## 5-fold site on the GaF3(01-12) surface, reaction Ga* + F* + Si(CH3)3(OCH3)(g) → Ga(OCH3)* + SiF(CH3)3(g) at a top Ga atom (originally bonded to 5 F), simulation cell with a 2.01 nm² cross-section parallel to the surface
r2SCAN+rVV10 results
remark: not checked against measurements
energy of reaction for ligand uptake: -0.77 eV

## RhCl(CO)2* → RhCl(CO)* + CO* on NH-precovered Rh(111) (6.0 NH/nm²), 1.01 nm² of surface per periodic cell
RPBE//rev-vdW-DF2 results
remark: the layer rearranges into a higher form than its reference, and a lower one may exist
activation barrier relative to the adsorbed reactant: 0.40 eV
transition-state energy relative to the gas-phase reactant: -1.08 eV
transition-state destabilization relative to the clean surface, both energies referenced to the gas (positive = less stable): 0.58 eV

## A15 triniobium aluminide (Pm-3n, no. 223), r²SCAN geometry
LAK + Boltzmann transport with a constant mean free path results
remark: the same calculation in r2SCAN missed its lab check; the lattice has imaginary phonons at 295 K in one or more functionals
apparent Hall density at T = 295 K based on the magnitude of the average RH: 4.88 ×10²² cm⁻³
μH/λ at 295 K (mean free path λ in nm): 1.73 cm2/V·s

## the aqueous reaction H2O2 + InCl2(PH2)(H2O) → H2O + InCl2(OPH2)(H2O), undissociated molecules at 1 mol/L in pure water, no explicit solvent
r2SCAN-D4/SMD//B3LYP-D4 results
remark: checked against only a few measurements
reaction free energy at 25 °C: -276.4 kJ mol⁻¹

## diamond cubic Si (Fd-3m), Al on Si's site next to interstitial O, charge 0, spin 1/2, about Cs symmetry, nucleus: O with 1 Si at 1.61 Å and 1 Al at 1.69 Å, part of the defect, 2.86 Å from the atom with the most spin
DD-PBE0 on HSE06 geometries results
remark: this charge is never the stable one; probably depends on the cell's size; sensitive to the k-mesh
¹⁷O quadrupole coupling constant: -3.27 MHz
local spin population from Voronoi analysis: 0.023 electrons

## HI bound to hydroxylated monoclinic HfO2(-111), areal OH densities: terminal 2.3/nm², bridging 2.3/nm², coverage 0.76 per nm², reacted: split into I (on Hf) and H (on O), 1 I-H bond opened
rev-vdW-DF2//r2SCAN+rVV10 results
remark: not checked against measurements; other products may be lower
E_ads for reactive adsorption from the gas phase (negative if exothermic): -1.43 eV

## bare Pt(111), reaction Ru(dmbd)(CO)3 → Ru(dmbd)(CO)2* + CO* (Ru(dmbd)(CO)3 = tricarbonyl(2,3-dimethylbutadiene)ruthenium), 1.07 nm² cell
rev-vdW-DF2//r2SCAN+rVV10 results
remark: r2SCAN+rVV10 missed its lab check on barriers; its electronic state is in doubt; the adsorbed molecule has a nearly broken bond
ΔE‡ (from the adsorbed state): 0.17 eV

## α-cristobalite SiO2(101) terminated by 4.9 non-geminal single silanol groups per nm², reaction O-H* + Hf(OiPr)4 → O-Hf(OiPr)3* + iPrOH (first ligand exchange), cell cross-section 1.63 nm² parallel to the surface
ωB97M-V//r2SCAN+rVV10 results
remark: not checked against measurements
binding energy before reaction (negative if bound): -1.70 eV
net reaction energy including product desorption, from separated reactants to separated products: -1.44 eV
reaction energy from separated reactants to adsorbed products, before desorption: -2.39 eV
ΔE_des of the gaseous product: 0.95 eV

## COOH* → CO* + OH* on Si-terminated TaSi2(10-12)
optB88-vdW//rev-vdW-DF2 results
remark: not checked against measurements
reaction energy with each species adsorbed separately: -0.95 eV

## clean MgO(100) slab, surface Mg atom (bonded to 5 O, and to Cl of the adsorbate; level with the adsorbate-free surface's top heavy atom; one of 2 alike) beside intact adsorbed AlCl3, areal coverage of 0.71 per square nanometer
r2SCAN on r2SCAN+rVV10 geometries results
Q_Bader of Mg (ground state): 1.68 e
Bader charge of Mg with the core hole (hole charge included): 2.26 e

## Lu5Si3 (P63/mcm), r2SCAN structure
LAK results
mean Fermi velocity vF: 3.30 ×10⁵ m/s

## isolated system of one neutral strontium atom and one neutral ruthenium atom, lowest-energy state found, classical scattering from the repulsive branch, as a function of c.m. collision energy
scalar-relativistic ωB97M-V results
remark: not checked against measurements
diffusion cross section at 100 eV: 4.54 Å²
diffusion cross section at 300 eV: 3.00 Å²
diffusion cross section at 1000 eV: 1.70 Å²
diffusion cross section at 3000 eV: 0.888 Å²

## amorphous In-Ga-Zn-O (In:Ga:Zn = 1:3:6), Zn atom (bonded to 4 O; 3.77 Å from the defect) at an O vacancy holding two H (charge 0; as two H on metals; the missing O was bonded to 1 Ga and 3 Zn; nearest metals Ga at 1.9 Å, Zn at 2.0 Å, Zn at 2.0 Å, Zn at 2.3 Å and Ga at 3.4 Å)
LAK on r2SCAN geometries results
remark: such values missed their lab check; a learned potential made the glass
electric quadrupole interaction constant C_Q(⁶⁷Zn): 10.2 MHz

## bixbyite In2O3 (Ia-3), Ga on In's site, on the In site with 6 O neighbours at a mean 2.18 Å, net spin 1 μB at charge +1 and 0 μB at charge 0
HSE06 results
total mass-weighted distortion ΔQ (+1/0): 2.93 amu^½ Å
peak atomic displacement for the +1/0 charge-state pair: 0.21 angstrom

## amorphous InGaZnO4, O vacancy (charge +1; the missing O was bonded to 2 In, 1 Ga and 1 Zn; nearest metals In at 1.8 Å, In at 2.1 Å, Ga at 2.1 Å, Zn at 2.7 Å and In at 3.1 Å)
HSE06 on r2SCAN geometries results
remark: not checked against measurements; a learned potential made the glass
rms EPR linewidth ΔB_rms (whole pattern, In, Ga and H hyperfine structure): 299.8 mT
standard deviation of the full EPR spectrum due to In, Ga and H hyperfine splittings excluding the largest-contributing nucleus: 133.6 mT
spin PR (fraction of the ~170-atom supercell): 0.051

## (2×2)-O/Ru(0001) (0.25 ML, hcp hollow), Ru atom (bonded to 7 C, and to 3 Ru of the surface) of intact adsorbed tricarbonyl(1,3-cyclohexadiene)ruthenium, areal coverage of 0.99 per square nanometer
PBEsol ΔSCF on r2SCAN+rVV10 geometries results
remark: not checked against measurements; less sure for a transition metal in a compound
core-level Ru 3d5/2 binding-energy shift (relative to Ru bonded to 7 C in gaseous Ru(chd)(CO)3, after adding the adsorbate-free surface's work function): -1.33 eV